Relaxed structures from a DFT study of interstitial H near the interface of HfO2/SiO2 on Si(001)

They can include metastable forms and reference structures, such as a clean host or a free molecule. Learned potentials proposed many of the starting structures, and made any amorphous part.

A periodic cell (H9Hf66O260Si244, charge +1), relaxed in HSE06:
579
Lattice="10.8885 10.8885 0 -10.8885 10.8885 0 1.0762 -0.3654 37.9438" pbc="T T T"
O -8.014 13.602 0.127
O 2.858 13.609 0.146
O -2.556 8.099 0.198
O -2.564 18.991 0.198
Si -1.419 9.255 0.272
Si -6.844 14.73 0.306
Si 4.031 14.736 0.289
Si -1.425 20.148 0.261
Si 1.622 1.714 0.44
Si 2.011 7.056 0.427
Si -6.776 9.38 0.427
Si 4.108 9.387 0.435
Si 1.598 12.615 0.421
Si 2.007 17.94 0.372
Si -3.68 6.967 0.503
Si -3.685 17.858 0.496
Si -1.71 3.562 0.625
Si -3.38 12.679 0.578
Si 7.504 12.677 0.585
Si -1.709 14.458 0.617
Si 0.247 19.034 1.544
Si 0.242 8.148 1.572
Si -8.044 10.93 1.635
Si 2.83 10.942 1.623
Si 3.035 5.446 1.736
Si -5.248 8.187 1.749
Si 5.64 8.19 1.749
Si -2.404 10.898 1.714
Si 8.484 10.896 1.714
Si -5.207 13.661 1.673
Si 5.671 13.667 1.662
Si 3.026 16.346 1.715
Si -2.574 5.379 1.805
Si -2.576 16.271 1.799
Si 0.111 2.755 1.853
Si 0.104 13.649 1.854
Si -1.103 6.786 3.006
Si -9.359 9.527 3
Si 1.534 9.537 3.007
Si -3.851 9.566 3.047
Si 7.037 9.567 3.049
Si -6.611 12.262 2.988
Si 4.273 12.265 2.98
Si -1.099 17.68 2.992
Si 1.56 4.148 3.077
Si -6.545 6.795 3.123
Si 4.35 6.8 3.131
Si 1.561 15.045 3.066
Si -1.101 1.285 3.187
Si -3.963 4.103 3.159
Si -1.102 12.177 3.187
Si -3.958 14.997 3.162
Si -2.536 2.703 4.43
Si 0.215 5.484 4.445
Si -7.974 8.185 4.382
Si -2.483 8.161 4.373
Si 2.915 8.188 4.387
Si -5.252 10.911 4.386
Si 5.632 10.913 4.381
Si -7.957 13.622 4.383
Si -2.536 13.593 4.433
Si 2.929 13.626 4.375
Si 0.214 16.375 4.436
Si -2.48 19.049 4.367
Si -5.244 5.464 4.534
Si -10.629 10.832 4.493
Si 0.257 10.837 4.496
Si -5.241 16.353 4.539
Si -1.156 4.085 5.769
Si 4.254 4.079 5.801
Si -3.831 6.832 5.801
Si 1.571 6.843 5.778
Si -6.601 9.539 5.756
Si -1.15 9.494 5.792
Si 4.289 9.542 5.758
Si 6.985 12.249 5.773
Si -9.281 12.254 5.786
Si -3.902 12.25 5.777
Si 1.608 12.26 5.784
Si -1.153 14.977 5.767
Si 4.253 14.967 5.798
Si -3.827 17.722 5.801
Si 1.57 17.73 5.774
Si -1.15 20.382 5.79
Si 0.215 2.724 7.127
Si 2.912 5.47 7.131
Si -5.226 8.189 7.132
Si 5.664 8.189 7.132
Si -2.523 10.884 7.109
Si 8.365 10.883 7.106
Si -5.248 13.615 7.135
Si 0.215 13.616 7.126
Si 5.64 13.615 7.131
Si 2.912 16.358 7.128
Si -2.495 5.446 7.158
Si 0.209 8.156 7.16
Si -7.934 10.902 7.155
Si 2.954 10.905 7.154
Si -2.493 16.334 7.158
Si 0.209 19.044 7.158
Si -1.171 1.359 8.466
Si -3.888 4.08 8.489
Si 1.562 4.113 8.482
Si -6.593 6.808 8.482
Si -1.143 6.804 8.528
Si 4.297 6.809 8.483
Si -9.316 9.526 8.49
Si -3.86 9.545 8.493
Si 1.573 9.528 8.49
Si 7.03 9.546 8.493
Si -1.17 12.249 8.467
Si -6.572 12.265 8.516
Si 4.317 12.266 8.515
Si -3.887 14.969 8.489
Si 1.563 15.002 8.482
Si -1.142 17.693 8.528
Si 2.955 2.783 9.827
Si -7.935 8.179 9.849
Si 2.954 8.18 9.849
Si 0.171 10.867 9.818
Si 11.059 10.866 9.818
Si -2.538 13.594 9.845
Si 8.349 13.594 9.844
Si 2.955 13.672 9.827
Si -5.239 5.444 9.851
Si 0.212 5.441 9.876
Si 5.65 5.445 9.851
Si -2.52 8.176 9.868
Si 8.369 8.176 9.868
Si -5.192 10.911 9.861
Si 5.696 10.911 9.86
Si 0.213 16.33 9.876
Si 1.564 1.377 11.059
Si 1.564 12.266 11.06
Si -1.202 4.084 11.183
Si -3.9 6.816 11.207
Si 1.587 6.82 11.206
Si 6.989 6.816 11.207
Si -6.531 9.532 11.187
Si 4.358 9.533 11.186
Si -1.201 14.973 11.183
Si 1.587 17.709 11.207
Si 4.317 4.105 11.259
Si -1.181 9.537 11.252
Si 9.707 9.537 11.253
Si -3.86 12.246 11.276
Si 7.029 12.246 11.276
Si 4.317 14.993 11.259
Si 0.175 2.653 12.417
Si -7.919 10.973 12.388
Si 2.97 10.973 12.388
Si 0.176 13.541 12.417
Si -2.549 5.464 12.558
Si 2.967 5.517 12.593
Si -5.205 8.18 12.621
Si 0.222 8.173 12.565
Si 5.684 8.181 12.62
Si -5.21 13.618 12.644
Si 5.678 13.618 12.645
Si -2.548 16.352 12.558
Si 2.967 16.405 12.593
Si 0.222 19.062 12.565
Si -2.556 10.849 12.684
Si 8.332 10.849 12.684
Si 1.531 4.043 13.689
Si -9.219 9.605 13.728
Si 1.67 9.605 13.728
Si 1.531 14.931 13.69
Si -1.157 6.817 13.914
Si -6.609 12.203 13.913
Si -1.1 12.211 13.91
Si 4.28 12.202 13.914
Si 9.789 12.211 13.91
Si -1.157 17.705 13.914
Si -6.635 6.923 14.035
Si 4.254 6.924 14.035
Si -3.874 15.013 14.006
Si 7.014 15.013 14.007
Si -3.882 9.479 14.137
Si 7.006 9.479 14.137
Si 2.621 2.52 15.048
Si 0.045 5.18 15.047
Si 2.622 13.408 15.049
Si 0.045 16.068 15.048
Si 0.565 0.187 15.145
Si 0.564 11.075 15.145
Si -2.162 2.97 15.165
Si -7.606 8.779 15.202
Si 3.281 8.779 15.203
Si -5.789 10.404 15.215
Si 5.099 10.403 15.216
Si -2.162 13.858 15.165
Si -5.031 5.769 15.298
Si 5.857 5.769 15.296
Si 8.242 7.846 15.45
Si -2.646 7.846 15.45
O 1.565 1.397 15.585
O -1.048 4.084 15.648
O 1.565 12.286 15.586
O -1.048 14.972 15.648
O -3.824 6.765 15.753
O 7.064 6.765 15.753
H 0.83 5.802 16.135
H 0.83 16.691 16.135
O 3.045 3.335 16.388
O 3.045 14.223 16.389
O 0.322 10.254 16.546
O -2.718 13.09 16.496
O 8.169 13.091 16.496
O 0.323 21.143 16.546
H -5.51 10.83 16.616
H 5.378 10.83 16.617
O 5.126 5.402 16.705
O 2.5 8.662 16.673
O 5.127 16.29 16.707
O 2.501 19.551 16.672
O -1.976 8.102 16.938
O -1.975 18.991 16.937
Si 1.293 9.371 17.517
Si 1.295 20.259 17.516
Si 2.583 3.396 17.934
Si 2.583 14.284 17.935
O -4.42 14.433 17.896
O 6.469 14.433 17.899
O -0.848 5.933 17.981
Si -3.028 13.615 17.991
Si 7.861 13.615 17.992
O -0.848 16.821 17.981
O 1.066 3.998 18.067
Si 5.312 4.648 18.109
O 1.066 14.886 18.066
Si 5.312 15.537 18.111
Si -1.094 7.521 18.178
O 0.342 8.261 18.207
Si -1.092 18.409 18.177
O 0.344 19.148 18.205
O -1.67 3.495 18.476
O -1.671 14.383 18.476
O 3.822 4.218 18.613
Si -0.39 4.51 18.627
O -8.226 12.803 18.55
O 2.661 12.804 18.552
O 3.822 15.106 18.614
Si -0.39 15.399 18.627
O -8.919 10.272 18.679
O 1.969 10.272 18.68
O -3.416 12.4 18.958
O 7.475 12.398 18.957
O -4.951 5.571 19.288
O 5.939 5.571 19.285
Si -8.827 11.663 19.501
Si 2.06 11.663 19.502
O -1.864 7.761 19.618
O -1.86 18.652 19.617
O 0.558 1.278 19.877
O 0.556 12.166 19.878
O -4.226 10.092 19.971
O 6.666 10.09 19.97
O -0.181 4.745 20.203
Si -3.358 11.45 20.245
Si 7.533 11.449 20.244
O -0.181 15.633 20.202
O -1.768 11.155 20.452
O 9.124 11.154 20.453
Si -4.517 5.197 20.802
Si -4.517 16.085 20.799
O -7.963 11.502 20.852
O 2.924 11.502 20.853
Si -0.497 1.043 21.047
Si -0.501 11.931 21.047
O -3.075 4.55 21.095
O -3.076 15.44 21.096
Si -1.693 7.997 21.214
Si -1.69 18.888 21.212
Hf -4.895 8.809 21.287
Hf 5.994 8.809 21.284
O -5.622 15.062 21.436
O 5.268 15.063 21.44
O -4.527 6.67 21.502
O 6.359 6.67 21.499
O -0.541 8.96 21.617
O -3.824 12.115 21.633
O 7.066 12.113 21.632
O -0.539 19.852 21.62
O 3.242 5.783 21.67
O 3.243 16.671 21.674
Hf -1.18 4.479 21.812
Hf -1.178 15.367 21.812
O -0.856 2.426 21.893
O -6.738 8.251 21.896
O 4.15 8.252 21.892
O -0.858 13.314 21.892
O -3.044 8.563 22.029
O 7.846 8.562 22.026
O -1.575 6.587 22.067
O -1.571 17.476 22.063
O 2.836 3.174 22.171
Si 3.876 4.39 22.191
O 1.553 7.728 22.15
O 2.84 14.062 22.175
Si 3.879 15.28 22.197
O 1.554 18.616 22.153
O 0.166 0.299 22.328
O 0.159 11.185 22.329
Si 3.011 7.211 22.371
Si 3.013 18.098 22.376
O -5.469 10.269 22.575
O 5.418 10.27 22.571
Hf -7.765 11.947 22.76
Hf 3.125 11.948 22.761
O 0.381 4.823 23.148
Hf 0.694 9.258 23.123
O 0.381 15.71 23.148
Hf 0.696 20.145 23.128
Hf -3.319 6.645 23.317
O -8.294 9.985 23.283
O 2.593 9.984 23.279
Hf -3.315 17.533 23.309
Hf -4.318 11.753 23.517
Hf 6.573 11.753 23.516
O -6.011 12.836 23.568
O 4.881 12.837 23.571
O 1.583 1.843 23.729
O 1.58 12.729 23.722
O 3.835 4.619 23.848
O -4.426 5.023 23.832
O -4.425 15.91 23.827
Hf -0.457 1.565 23.937
O -2.041 4.879 23.946
Hf -0.457 12.454 23.939
O 3.834 15.508 23.853
O -2.042 15.77 23.944
O 3.34 7.229 24.045
O 5.876 7.619 24.043
O -2.489 12.89 24.004
O 8.401 12.889 24.002
O 3.341 18.118 24.049
O -5.013 7.62 24.051
Hf -6.446 9.209 24.121
Hf 4.441 9.21 24.116
Hf 1.837 3.853 24.171
Hf 1.836 14.738 24.174
Hf -0.474 6.049 24.724
O 0.564 7.849 24.658
O -0.253 10.636 24.733
O 10.634 10.637 24.731
Hf -0.471 16.94 24.721
O 0.565 18.738 24.661
O -2.171 7.449 24.782
O -2.173 18.342 24.775
O -4.672 10.171 24.894
O 6.213 10.17 24.89
Hf 5.041 5.936 24.98
Hf -3.393 14.512 25.012
Hf 7.495 14.512 25.015
Hf 5.035 16.823 24.994
O -7.181 11.238 25.08
O 3.707 11.235 25.075
O 0.106 3.085 25.257
O 0.108 13.968 25.259
O 1.366 5.504 25.454
O -4.325 12.583 25.524
O 6.568 12.58 25.526
O 1.365 16.391 25.455
Hf -6.361 13.094 25.7
Hf 4.529 13.093 25.701
O 2.704 3.035 25.9
O 2.706 13.913 25.893
O -5.309 14.915 25.939
O 5.58 14.911 25.94
Hf 2.143 7.341 25.995
O -7.187 8.791 26.025
O 3.701 8.788 26.022
Hf 2.148 18.223 26.007
O -4.197 6.285 26.338
O 6.686 6.289 26.335
O 3.743 6.038 26.497
O -2.276 9.776 26.523
O 8.606 9.783 26.516
O 3.745 16.931 26.511
O -1.104 6.012 26.608
O -1.114 16.902 26.6
Hf -4.057 10.655 26.748
Hf 6.826 10.666 26.744
Hf -2.59 7.587 26.78
Hf 8.295 7.596 26.771
Hf -0.36 10.45 26.784
Hf 10.524 10.446 26.782
O 1.453 0.793 26.863
O -2.908 3.765 26.913
O 1.274 9.136 26.874
Hf -7.872 10.488 26.908
Hf 3.02 10.487 26.907
O 1.456 11.678 26.866
O -2.911 14.657 26.913
O 1.274 20.029 26.872
O -0.959 1.475 27.047
O -0.962 12.361 27.049
Hf 0.925 2.729 27.144
Hf 0.932 13.617 27.154
O -6.209 11.819 27.358
O 4.686 11.806 27.352
O -4.383 8.839 27.563
O 6.498 8.848 27.562
Hf -4.385 4.93 27.898
Hf -4.381 15.821 27.893
O -0.916 7.936 28.037
O -0.921 18.835 28.015
O 1.936 6.91 28.058
O 1.929 17.804 28.066
O -0.508 3.924 28.213
O -3.634 12.041 28.18
O 7.252 12.041 28.187
O -0.509 14.818 28.203
O 2.223 3.8 28.339
O 2.234 14.688 28.32
Hf 3.379 5.479 28.441
Hf -2.021 13.403 28.378
Hf 8.863 13.398 28.379
O -5.995 14.592 28.478
O 4.902 14.584 28.479
Hf 3.369 16.375 28.492
O -2.872 17.074 28.547
O -2.864 6.178 28.551
Hf -0.933 5.871 28.748
Hf -0.939 16.764 28.737
O -5.678 6.41 28.847
O 5.196 6.419 28.838
O -8.126 9.725 28.874
O 2.771 9.721 28.875
O -0.267 10.338 28.871
O 10.609 10.34 28.869
Hf 0.83 8.522 28.972
Hf 0.822 19.413 28.973
Hf -5.298 12.781 29.193
Hf 5.584 12.784 29.201
O 0.922 1.864 29.373
Hf -5.121 8.343 29.388
Hf 5.752 8.357 29.378
O 0.912 12.772 29.368
O -3.604 14.36 29.41
O 7.295 14.369 29.414
O -5.491 10.492 29.647
O 5.386 10.496 29.66
O -7.157 12.4 29.916
O 3.717 12.41 29.9
O 0.19 6.943 30.125
O 0.16 17.841 30.111
Hf 2.349 2.95 30.19
Hf 2.347 13.88 30.202
O -1.632 12.771 30.269
O 9.267 12.775 30.27
O 2.903 5.158 30.37
O -3.514 8.222 30.379
O 7.351 8.23 30.38
O 2.879 16.012 30.376
Hf -7.284 10.363 30.519
Hf 3.588 10.391 30.524
Hf -0.007 11.39 30.58
Hf 10.877 11.372 30.587
O -1.34 4.669 30.791
O -1.359 15.541 30.765
O -6.477 8.488 30.895
O 4.403 8.494 30.909
O 0.906 9.368 30.886
O 0.897 20.259 30.886
O -5.044 13.398 31.25
O 5.849 13.391 31.247
Hf -2.965 14.138 31.396
Hf 7.923 14.142 31.395
O 1.936 0.869 31.622
O 1.087 3.727 31.645
O 1.939 11.738 31.608
O 1.056 14.585 31.669
Si -3.18 8.412 31.944
Si 7.697 8.423 31.941
Si -0.288 4.512 31.992
Si -0.314 15.39 31.977
O 3.513 3.422 32.076
O -3.816 4.928 32.099
Hf 0.261 7.889 32.135
O 3.507 14.293 32.058
O -3.837 15.819 32.09
Hf 0.257 18.76 32.139
O -1.719 7.845 32.196
O -1.738 18.742 32.198
Hf 2.547 5.248 32.316
O 2.412 7.251 32.301
O -3.423 9.955 32.327
O 7.444 9.963 32.334
O -1.018 10.994 32.277
O 9.862 10.979 32.276
O 2.391 18.117 32.261
Si -6.058 13.508 32.519
Si 4.823 13.501 32.514
Hf 2.508 16.089 32.46
O 0.411 5.821 32.637
O -3.083 12.604 32.63
O 7.822 12.613 32.635
O 0.344 16.711 32.614
O -7.659 9.862 32.695
O 3.217 9.856 32.716
O -4.377 7.594 32.766
O 6.479 7.602 32.758
O 4.709 5.963 32.948
Hf 4.103 8.002 32.94
Si -2.485 11.146 32.928
Si 8.399 11.146 32.932
O -6.646 12.046 32.921
O 4.241 12.023 32.881
Hf -6.835 7.96 32.964
Si -8.141 11.375 32.997
Si 2.735 11.379 33.001
O 4.732 16.853 32.953
O -1.069 3.597 33.108
Si -4.51 5.946 33.106
Si 6.368 5.946 33.1
O -1.119 14.485 33.09
O 0.273 8.744 33.927
O -5.475 14.222 33.87
O 5.42 14.205 33.855
O 0.28 19.607 33.93
O 1.949 0.783 34.335
O 1.91 11.679 34.316
O 2.436 16.112 34.418
O 2.52 5.189 34.511
O -3.702 5.843 34.519
O 7.168 5.857 34.514
O -2.644 10.968 34.551
O 8.253 10.967 34.554
Si -0.902 3.441 34.765
O 3.448 7.648 34.824
Si -0.915 14.328 34.75
O 3.409 18.525 34.816
H 2.872 4.395 34.955
O 0.634 2.892 35.116
O 0.606 13.769 35.1
O -1.64 18.35 35.248
O 3.422 2.682 35.334
O -1.258 4.912 35.312
O -1.632 7.459 35.251
O -2.119 13.402 35.263
O 3.475 13.422 35.337
O 8.802 13.39 35.274
O -1.279 15.798 35.297
Si -0.154 8.155 35.353
Si -5.778 13.694 35.395
Si 5.1 13.684 35.383
Si 2.438 17.361 35.44
Si -0.146 19.028 35.365
Si 1.941 1.931 35.475
Si -2.414 6.06 35.493
Si 2.473 6.569 35.504
O -4.717 12.458 35.524
O 6.197 12.467 35.519
Si 1.946 12.842 35.458
Si -2.419 16.954 35.486
Si -3.092 12.136 35.569
Si 7.805 12.135 35.574
O 0.939 6.988 35.654
O 0.93 17.879 35.721
O -0.067 9.198 36.616
O -5.461 14.695 36.635
O 5.427 14.683 36.628
O -0.093 20.105 36.608
O 1.911 1.223 36.917
O 2.852 5.929 36.931
O 1.867 12.14 36.913
O 2.862 16.799 36.903
O -3.033 6.001 36.986
O -3.045 16.892 36.98
O -2.762 11.687 37.071
O 8.141 11.683 37.073
H -0.166 3.621 37.233
H -5.057 9.592 37.16
H 5.82 9.583 37.157
H -0.164 14.515 37.227
O -6.788 7.891 37.895
O 4.095 7.886 37.908
